Calculated properties

Q: What does hybrid DFT (HSE06) give for Zn at the Ga position adjacent to H in an interstitial position in monoclinic gallium oxide (lowest formation energy configuration for each q) (remark: not checked against measurements)?
A: The relaxation volume in charge state 0 is 5.1 Å^3, the biaxial strain coefficient of the formation energy, (001) plane, tensile strain positive, charge state q = 0 is -55 meV/% and the dE_f/dε (uniaxial stress ∥ [100], tensile ε > 0, q = 0) is -20 meV/%.

Q: What does hybrid DFT (HSE06) give for C at the O position adjacent to Ta at the Hf position in ordered Hf0.5Zr0.5O2 (space group Pc, monoclinic) (ordered alloy, lowest-energy configuration for each charge state) (remark: not checked against measurements)?
A: The relaxation volume of the defect with charge +3, electron chemical potential at the VBM is 4.6 Å^3, the trace of the relaxation volume tensor for q = +3, EF at the CBM is 9.9 Å^3, the change in formation energy per unit tensile biaxial strain in the (001) plane for charge state +3 with the Fermi level at the valence band maximum is -99 meV/% and the strain coefficient of the formation energy for uniaxial stress along [100], tension positive, charge state q = +3, EF = VBM is -53 meV/%.

Task: estimate the DD-r2SCAN result for Sn at the Zn position in sphalerite (zinc sulfide) (lowest formation energy configuration for each q) (remark: not checked against measurements).
Answer: relaxation volume in charge state 0 22.0 Å^3, biaxial strain coefficient of the formation energy, (001) plane, tensile strain positive, charge state q = 0 -88 meV/% and dE_f/dε (uniaxial stress ∥ [110], tensile ε > 0, q = 0) -45 meV/%

Task: estimate the DD-r2SCAN result for the In–vacancy pair in diamond-cubic germanium (lowest formation energy configuration for each q).
Answer: relaxation volume in charge state 0 -15.9 Å^3, minimum dE_f/dε over defect orientations for biaxial tensile strain in the (001) plane, charge state 0 77 meV/%, maximum dE_f/dε over defect orientations for biaxial tensile strain in the (001) plane, charge state 0 104 meV/%, strain derivative of the defect formation energy for uniaxial stress along [110] (tensile strain positive), charge state 0, minimum over defect orientations -26 meV/% and rate of change of the formation energy with uniaxial-stress tensile strain along [110], q = 0, highest value over orientations 102 meV/%

Task: estimate the DFT (r2SCAN) result for F at the O position adjacent to a missing Al atom in rhombohedral lanthanum aluminate (space group R-3c, rhombohedral) (lowest formation energy configuration for each q) (remark: rough, as the host's stress is far from linear; not checked against measurements).
Answer: relaxation volume of the defect with charge -2, electron chemical potential at the VBM 6.6 Å^3, trace of the relaxation volume tensor for q = -2, EF at the CBM 8.5 Å^3, change in formation energy per unit tensile biaxial strain in the (001) plane for charge state -2 with the Fermi level at the valence band maximum -129 meV/%, rate of change of the formation energy with uniaxial-stress tensile strain along [100], q = -2, Fermi energy at the valence band edge, lowest value over orientations -42 meV/% and maximum strain derivative of the defect formation energy over orientations, uniaxial tension along [100], charge state -2, Fermi level at the VBM -19 meV/%

Q: What does hybrid DFT (HSE06) give for Al at the Si position adjacent to Sc at the Si position in 4H-silicon carbide (space group P6_3mc, hexagonal) (lowest formation energy configuration for each q) (remark: the spin is unsure; not checked against measurements)?
A: The relaxation volume in charge state 0 is 12.3 Å^3, the biaxial strain coefficient of the formation energy, (001) plane, tensile strain positive, charge state q = 0 is -391 meV/%, the strain derivative of the defect formation energy for uniaxial stress along [100] (tensile strain positive), charge state 0, minimum over defect orientations is -155 meV/% and the rate of change of the formation energy with uniaxial-stress tensile strain along [100], q = 0, highest value over orientations is -153 meV/%.

Q: What does DD-r2SCAN give for Mg at the Ge position in α-quartz germanium dioxide (lowest formation energy configuration for each q) (remark: not checked against measurements)?
A: The relaxation volume of the defect with charge -1, electron chemical potential at the VBM is 9.0 Å^3 and the trace of the relaxation volume tensor for q = -1, EF at the CBM is 1.4 Å^3.

Task: estimate the hybrid DFT (HSE06) result for Sb in an interstitial position in c-boron nitride (minimum-energy geometry along the jump path) (remark: depends on the cell's size; a rival form or path lies close; not checked against measurements).
Answer: relaxation volume of the defect with charge +3, electron chemical potential at the VBM 23.9 Å^3 and trace of the relaxation volume tensor for q = +3, EF at the CBM 25.5 Å^3

Task: estimate the DFT (r2SCAN) result for Co at the Hf position in zircon-type hafnium silicate (lowest formation energy configuration for each q) (remark: a doubtful electronic state; not checked against measurements).
Answer: relaxation volume in charge state 0 -5.3 Å^3

Q: What does DD-r2SCAN give for Fe at the Ga position adjacent to interstitial N in wurtzite gallium nitride (space group P6_3mc, hexagonal) (lowest formation energy configuration for each q) (remark: not checked against measurements)?
A: The relaxation volume of the defect with charge -1, electron chemical potential at the VBM is 10.4 Å^3, the trace of the relaxation volume tensor for q = -1, EF at the CBM is 4.3 Å^3, the change in formation energy per unit tensile biaxial strain in the (001) plane for charge state -1 with the Fermi level at the valence band maximum is -211 meV/%, the rate of change of the formation energy with uniaxial-stress tensile strain along [100], q = -1, Fermi energy at the valence band edge, lowest value over orientations is -108 meV/% and the maximum strain derivative of the defect formation energy over orientations, uniaxial tension along [100], charge state -1, Fermi level at the VBM is -53 meV/%.

Q: What does DFT (r2SCAN) give for Hf at the La position adjacent to H in an interstitial position in hexagonal lanthanum oxide (space group P-3m1, trigonal) (lowest formation energy configuration for each q) (remark: not checked against measurements)?
A: The relaxation volume of the defect with charge +2, electron chemical potential at the VBM is 3.2 Å^3, the trace of the relaxation volume tensor for q = +2, EF at the CBM is 3.7 Å^3, the change in formation energy per unit tensile biaxial strain in the (001) plane for charge state +2 with the Fermi level at the valence band maximum is 130 meV/%, the rate of change of the formation energy with uniaxial-stress tensile strain along [100], q = +2, Fermi energy at the valence band edge, lowest value over orientations is -15 meV/% and the maximum strain derivative of the defect formation energy over orientations, uniaxial tension along [100], charge state +2, Fermi level at the VBM is 45 meV/%.

Q: What does DFT (r2SCAN) give for La at the Hf position adjacent to Cu in an interstitial position in monoclinic hafnium oxide (lowest formation energy configuration for each q) (remark: not checked against measurements)?
A: The relaxation volume in charge state 0 is 17.4 Å^3, the biaxial strain coefficient of the formation energy, (001) plane, tensile strain positive, charge state q = 0 is -393 meV/% and the dE_f/dε (uniaxial stress ∥ [100], tensile ε > 0, q = 0) is -111 meV/%.

Q: What does hybrid DFT (HSE06) give for a substitutional B impurity adjacent to a substitutional O impurity in carbon (C) (space group Fd-3m, cubic) (lowest formation energy configuration for each q)?
A: The relaxation volume of the defect with charge +1, electron chemical potential at the VBM is 2.7 Å^3, the trace of the relaxation volume tensor for q = +1, EF at the CBM is 3.6 Å^3, the change in formation energy per unit tensile biaxial strain in the (001) plane for charge state +1 with the Fermi level at the valence band maximum is -140 meV/%, the rate of change of the formation energy with uniaxial-stress tensile strain along [110], q = +1, Fermi energy at the valence band edge, lowest value over orientations is -77 meV/% and the maximum strain derivative of the defect formation energy over orientations, uniaxial tension along [110], charge state +1, Fermi level at the VBM is -62 meV/%.

Task: estimate the DFT (r2SCAN) result for Ge at the Al position adjacent to Ti at the Al position in wurtzite aluminum nitride (space group P6_3mc, hexagonal) (lowest formation energy configuration for each q) (remark: the pair may not be bound; not checked against measurements).
Answer: relaxation volume of the defect with charge +2, electron chemical potential at the VBM 4.3 Å^3, trace of the relaxation volume tensor for q = +2, EF at the CBM 17.8 Å^3, change in formation energy per unit tensile biaxial strain in the (001) plane for charge state +2 with the Fermi level at the valence band maximum 88 meV/%, rate of change of the formation energy with uniaxial-stress tensile strain along [100], q = +2, Fermi energy at the valence band edge, lowest value over orientations 25 meV/% and maximum strain derivative of the defect formation energy over orientations, uniaxial tension along [100], charge state +2, Fermi level at the VBM 36 meV/%

Task: estimate the DFT (r2SCAN) result for Se at the As position adjacent to a missing Ga atom in zinc-blende gallium arsenide (lowest formation energy configuration for each q) (remark: the spin is unsure).
Answer: relaxation volume in charge state 0 -11.0 Å^3, biaxial strain coefficient of the formation energy, (001) plane, tensile strain positive, charge state q = 0 57 meV/%, strain derivative of the defect formation energy for uniaxial stress along [110] (tensile strain positive), charge state 0, minimum over defect orientations 3 meV/% and rate of change of the formation energy with uniaxial-stress tensile strain along [110], q = 0, highest value over orientations 53 meV/%

Task: estimate the DFT (r2SCAN) result for F at the O position adjacent to La at the Zr position in zircon (ZrSiO4) (lowest formation energy configuration for each q) (remark: not checked against measurements).
Answer: relaxation volume in charge state 0 17.0 Å^3, biaxial strain coefficient of the formation energy, (001) plane, tensile strain positive, charge state q = 0 -287 meV/%, strain derivative of the defect formation energy for uniaxial stress along [100] (tensile strain positive), charge state 0, minimum over defect orientations -149 meV/% and rate of change of the formation energy with uniaxial-stress tensile strain along [100], q = 0, highest value over orientations -125 meV/%

Q: What does DFT (r2SCAN) give for Al on Zn's site next to Al on Zn's site in ZnTe (space group F-43m) (in its lowest form at each charge) (remark: not checked against measurements)?
A: The relaxation volume in charge state 0 is 8.4 Å^3, the minimum dE_f/dε over defect orientations for biaxial tensile strain in the (001) plane, charge state 0 is -36 meV/%, the maximum dE_f/dε over defect orientations for biaxial tensile strain in the (001) plane, charge state 0 is 0 meV/%, the strain derivative of the defect formation energy for uniaxial stress along [110] (tensile strain positive), charge state 0, minimum over defect orientations is -35 meV/% and the rate of change of the formation energy with uniaxial-stress tensile strain along [110], q = 0, highest value over orientations is 8 meV/%.

Q: What does DFT (r2SCAN) give for Sn at the Si position adjacent to a missing O atom in low quartz (silica) (lowest formation energy configuration for each q) (remark: not checked against measurements)?
A: The relaxation volume of the defect with charge -1, electron chemical potential at the VBM is 11.6 Å^3 and the trace of the relaxation volume tensor for q = -1, EF at the CBM is -3.3 Å^3.

Q: What does hybrid DFT (HSE06) give for P at the Se position in sphalerite zinc selenide (lowest formation energy configuration for each q) (remark: not checked against measurements)?
A: The relaxation volume of the defect with charge -1, electron chemical potential at the VBM is -4.9 Å^3, the trace of the relaxation volume tensor for q = -1, EF at the CBM is -16.4 Å^3, the change in formation energy per unit tensile biaxial strain in the (001) plane for charge state -1 with the Fermi level at the valence band maximum is 16 meV/% and the strain coefficient of the formation energy for uniaxial stress along [110], tension positive, charge state q = -1, EF = VBM is 8 meV/%.

Task: estimate the DFT (r2SCAN) result for v_Si migration in rhodium silicide (RhSi) (space group Pnma, orthorhombic) (self-diffusion, lattice parameters ordered b < a < c).
Answer: ΔV_rel (ground state) -4.1 Å^3 and transition-state relaxation volume -2.7 Å^3

Task: estimate the DD-r2SCAN result for a substitutional Zn impurity adjacent to Co in an interstitial position in diamond cubic silicon (space group Fd-3m, cubic) (lowest formation energy configuration for each q) (remark: the spin is unsure).
Answer: relaxation volume of the defect with charge +1, electron chemical potential at the VBM 4.6 Å^3, trace of the relaxation volume tensor for q = +1, EF at the CBM 1.8 Å^3, change in formation energy per unit tensile biaxial strain in the (001) plane for charge state +1 with the Fermi level at the valence band maximum -36 meV/%, rate of change of the formation energy with uniaxial-stress tensile strain along [110], q = +1, Fermi energy at the valence band edge, lowest value over orientations -52 meV/% and maximum strain derivative of the defect formation energy over orientations, uniaxial tension along [110], charge state +1, Fermi level at the VBM 19 meV/%

Task: estimate the DFT (r2SCAN) result for Ga at the In position adjacent to a missing In atom in c-indium oxide (lowest formation energy configuration for each q) (remark: not checked against measurements).
Answer: relaxation volume in charge state 0 -6.7 Å^3

Task: estimate the DFT (r2SCAN) result for N at the O position adjacent to Si at the Zr position in monoclinic zirconia (space group P2_1/c, monoclinic) (lowest formation energy configuration for each q) (remark: not checked against measurements).
Answer: relaxation volume of the defect with charge +2, electron chemical potential at the VBM 1.4 Å^3 and trace of the relaxation volume tensor for q = +2, EF at the CBM 1.7 Å^3

Q: What does hybrid DFT (HSE06) give for Be at the In position adjacent to a P-on-In antisite defect in zinc-blende indium phosphide (space group F-43m, cubic) (lowest formation energy configuration for each q)?
A: The relaxation volume of the defect with charge -1, electron chemical potential at the VBM is -33.5 Å^3, the trace of the relaxation volume tensor for q = -1, EF at the CBM is -47.7 Å^3, the lower bound over defect orientations of the formation energy change per unit tensile biaxial strain in the (001) plane, charge -1, Fermi level at VBM is 101 meV/%, the max. slope of formation energy vs. (001) biaxial tensile strain across orientational variants of the defect, q = -1, EF = VBM is 151 meV/%, the rate of change of the formation energy with uniaxial-stress tensile strain along [110], q = -1, Fermi energy at the valence band edge, lowest value over orientations is -22 meV/% and the maximum strain derivative of the defect formation energy over orientations, uniaxial tension along [110], charge state -1, Fermi level at the VBM is 124 meV/%.

Q: What does hybrid DFT (HSE06) give for Cu on B's site in cubic BAs (space group F-43m) (in its lowest form at each charge) (remark: not checked against measurements)?
A: The relaxation volume of the defect with charge -2, electron chemical potential at the VBM is 11.6 Å^3, the trace of the relaxation volume tensor for q = -2, EF at the CBM is 13.7 Å^3, the change in formation energy per unit tensile biaxial strain in the (001) plane for charge state -2 with the Fermi level at the valence band maximum is -160 meV/% and the strain coefficient of the formation energy for uniaxial stress along [110], tension positive, charge state q = -2, EF = VBM is -79 meV/%.

Task: estimate the hybrid DFT (HSE06) result for N at the O position adjacent to S at the O position in zincite (zinc oxide) (lowest formation energy configuration for each q) (remark: not checked against measurements).
Answer: relaxation volume of the defect with charge +1, electron chemical potential at the VBM 15.6 Å^3, trace of the relaxation volume tensor for q = +1, EF at the CBM 18.1 Å^3, change in formation energy per unit tensile biaxial strain in the (001) plane for charge state +1 with the Fermi level at the valence band maximum -82 meV/%, rate of change of the formation energy with uniaxial-stress tensile strain along [100], q = +1, Fermi energy at the valence band edge, lowest value over orientations -90 meV/% and maximum strain derivative of the defect formation energy over orientations, uniaxial tension along [100], charge state +1, Fermi level at the VBM 65 meV/%

Q: What does DFT (r2SCAN) give for O migration by the interstitial mechanism in VSi2 (space group P6222) (at the highest saddle for diffusion within the (001) plane, O next to 1 Si and 2 V) (remark: rough, from a coarse k-mesh)?
A: The defect relaxation volume is 11.9 Å^3.

Q: What does RPBE give for Au on W's site next to a vacancy of W in W (space group Im-3m) (in the lowest form on its migration path) (remark: the same calculation in PBEsol missed its lab check)?
A: The defect relaxation volume is -4.6 Å^3.

Task: estimate the DFT (PBEsol) result for Au on Al's site next to a vacancy of Al in Al (space group Fm-3m) (in the lowest form on its migration path) (remark: a rival form or path lies close; this method missed its lab check).
Answer: defect relaxation volume -6.4 Å^3

Task: estimate the DD-r2SCAN result for Mg at the Ti position adjacent to Y at the Ti position in anatase (titanium dioxide) (lowest formation energy configuration for each q) (remark: not checked against measurements).
Answer: relaxation volume of the defect with charge -1, electron chemical potential at the VBM 20.2 Å^3, trace of the relaxation volume tensor for q = -1, EF at the CBM 20.5 Å^3, change in formation energy per unit tensile biaxial strain in the (001) plane for charge state -1 with the Fermi level at the valence band maximum -176 meV/%, rate of change of the formation energy with uniaxial-stress tensile strain along [100], q = -1, Fermi energy at the valence band edge, lowest value over orientations -87 meV/% and maximum strain derivative of the defect formation energy over orientations, uniaxial tension along [100], charge state -1, Fermi level at the VBM -54 meV/%

Q: What does DFT (r2SCAN) give for Ga at the Al position adjacent to Si at the Al position in theta-alumina (lowest formation energy configuration for each q) (remark: not checked against measurements)?
A: The relaxation volume of the defect with charge -1, electron chemical potential at the VBM is 6.6 Å^3, the trace of the relaxation volume tensor for q = -1, EF at the CBM is -0.6 Å^3, the change in formation energy per unit tensile biaxial strain in the (001) plane for charge state -1 with the Fermi level at the valence band maximum is -67 meV/% and the strain coefficient of the formation energy for uniaxial stress along [100], tension positive, charge state q = -1, EF = VBM is -90 meV/%.